DFT results

Rb2ZnCl4 (I4/mmm) / r²SCAN+D3(BJ)-ATM / energy of formation: -1.94 eV per atom
K2NaOBr (P4/mmm) / DFT-LDA / energy of formation: -1.69 eV per atom
NbPd2Al (#123) / r²SCAN+rVV10 / energy of formation: -0.63 eV per atom
Sr2AuO2Br (#166) / DFT (r2SCAN) / energy of formation: -2.25 eV per atom
Ni2Ga2Pb (#164) / RPA@r²SCAN / energy of formation: -0.11 eV per atom
BaPt2Cd (R-3m) / RPA@r²SCAN / energy of formation: -0.57 eV per atom
CsRb2AuF4 (#44) / DFT-LDA / energy of formation: -2.19 eV per atom
CdAl4Sb4Se (#160) / optB88-vdW (remark: doubtful: it includes the strain energy of another functional's geometry) / energy of formation: -0.32 eV per atom
Y4Te3Se3S (C2) / TM / energy of formation: -1.69 eV per atom
MgTi4SnC2 (#187) / DFT (PBEsol) / energy of formation: -0.68 eV per atom
Cd4BeS5 (#119) / DFT (r2SCAN) / energy of formation: -0.84 eV per atom
ZrTi2Pd (#123) / DFT-LDA / energy of formation: -0.32 eV per atom
MgTi2O4 (#63) / TPSS (remark: doubtful: it includes the strain energy of another functional's geometry) / energy of formation: -2.90 eV per atom
HgGaCl4 (#2) / PET-MAD-S 1.6+D3(BJ) (machine-learned potential) / energy of formation: -1.19 eV per atom
CdAl2Se4 (P-42m) / PET-OMAD-S (machine-learned potential) / energy of formation: -0.75 eV per atom
Sr2Ga2Si2PN5 (#1) / MACE-MPA-0+D3(BJ) (machine-learned potential) / energy of formation: -0.87 eV per atom
Hf2Sn2Se5S3 (Cm) / TM (remark: doubtful: it includes the strain energy of another functional's geometry) / energy of formation: -0.99 eV per atom
LaCuGa (#12) / SevenNet-l3i5 (machine-learned potential) / energy of formation: -0.44 eV per atom
YZrZn4 (#216) / PET-MAD-S 1.6 (machine-learned potential) / energy of formation: -0.34 eV per atom
CaHfN2 (I41/amd) / AM05 (remark: doubtful: it includes the strain energy of another functional's geometry) / energy of formation: -1.74 eV per atom
Ti2Cu3Ag (P-6m2) / DFT (r2SCAN) / energy of formation: -0.02 eV per atom
Al4Se3SH4 (#1) / rVV10 / energy of formation: -0.52 eV per atom
ReRhCoSi (#216) / DFT (r2SCAN) / energy of formation: 0.12 eV per atom
Ta4Rh3Au (#139) / RPA@r²SCAN / energy of formation: -0.36 eV per atom
ordered LaRuGe0.5Si0.5 (#99) / MS-PBEl / energy of formation: -0.76 eV per atom
ordered Mg0.25Hg0.25Zn0.5Se (#156) / PET-OMat-S (machine-learned potential) / energy of formation: -0.69 eV per atom
YRuGa (#189) / DFT (PBEsol) / energy of formation: -0.49 eV per atom
Ti3MoCu2 (P4/mmm) / DFT (r2SCAN) / energy of formation: -0.09 eV per atom
GaSb3As4 (#164) / DFT (r2SCAN) / energy of formation: 0.13 eV per atom
Ba2CoZnN (#123) / SevenNet-l3i5 (machine-learned potential) / energy of formation: -0.30 eV per atom
NiCu5 (P2/m) / DFT (r2SCAN) / energy of formation: 0.01 eV per atom
Pb3SeTe2 (#71) / DFT (r2SCAN) / energy of formation: -0.55 eV per atom